At the HSE06+D3(BJ) level, NbSTe (space group F4̄3m) shows a calculated band gap E_g of 0.00 eV.
According to LDA, Ba2HgZnO4 (space group P2) (+3% biaxial strain in the (100) plane) has a calculated band gap E_g of 1.45 eV.
At the PBE level, Si2N2O (space group Cmc21) shows a calculated band gap E_g of 4.92 eV.
At the r2SCAN+rVV10 level, Nb₂TiO₆ (space group P3̄m1) shows a calculated band gap E_g of 0.00 eV.
At the optB88-vdW level, SbNbTe4 (space group P-6m2) shows a calculated band gap E_g of 0.00 eV.
At the PBE level, Li₂CuTeS₃I (space group Cm) (+2% biaxial strain in the (010) plane, other dimensions held) (remark: doubtful) shows a calculated band gap E_g of 1.04 eV.
At the HSE06@PBE level, Bi₄PO₄Cl (space group C2/m) shows a calculated band gap E_g of 1.00 eV.
Experimentally, CdSiAs2 (chalcopyrite, I-42d) has a band gap of 1.52 eV (300 K, direct, undoped). According to LDA, CdSiAs₂ (cadmium silicon arsenide) (space group P3m1) (at 2 GPa) has a calculated band gap E_g of 0.00 eV.
At the HSE06@PBE level, In₂Al₅BN₈ (space group P3m1) shows a calculated band gap E_g of 2.06 eV.
Experimentally, MgF2 (P42/mnm) has a band gap of 12.0 eV. According to GW (G₀W₀@PBE), rutile magnesium fluoride has a calculated band gap E_g of 11.12 eV.
According to HSE06, MnCl2 (space group R-3m) (on the lattice of CoCl2) has a calculated band gap E_g of 4.15 eV.
At the HSE06 level, SnHfO₃ (space group R3̄) (+3% biaxial strain in the (0001) plane, other dimensions held) shows a calculated band gap E_g of 3.36 eV.
According to LDA, CuNiSe₂ (space group P3m1) (-2% biaxial strain in the (0001) plane) has a calculated band gap E_g of 0.00 eV.
At the HSE06@PBE level, CaPbTe₂ (space group P4/mmm) shows a calculated band gap E_g of 1.43 eV.
According to r2SCAN, an atomically thin sheet of SnAsSe₃ (+4.8% uniaxial strain in its plane, at right angles to a shortest lattice vector, other dimensions held) has a calculated band gap E_g of 0.75 eV.
According to PBEsol, Hf₂TiVO₈ (space group Cm) (+2% biaxial strain in the (100) plane) has a calculated band gap E_g of 0.00 eV.
At the r2SCAN level, Hf3ZrN4 (space group Cmmm) shows a calculated band gap E_g of 0.00 eV.
According to r2SCAN+rVV10, ordered InP₀.₅Sb₀.₅ (space group P4̄m2) (remark: doubtful: so small a gap may close between the k-points) has a calculated band gap E_g of 0.09 eV.
According to HSE06, K3Cl2Br (space group P-6m2) (P-6m2 order with 19% unlike pairs) has a calculated band gap E_g of 5.54 eV.
Experimentally, ZnS (F-43m) has a band gap of 3.7 eV (sphalerite, 0 K). According to r2SCAN, zinc blende ZnS (space group F4̄3m) has a calculated band gap E_g of 2.73 eV.
At the HSE06 level, Ba₂PbTiO₆ (space group Fm3̄m) shows a calculated band gap E_g of 3.00 eV.
At the HSE03 level, ScCu2GaO4 (space group P-3m1) (on the lattice of ScCu2InO4) shows a calculated band gap E_g of 1.86 eV.
At the PBEsol level, V2S5 (space group P2/m) (at 3 GPa) shows a calculated band gap E_g of 0.00 eV.
In experiments on SiO2 (amorphous, fused silica), the band gap is 8.9 eV. According to PBE0, SiO2 (space group C2) has a calculated band gap E_g of 8.30 eV.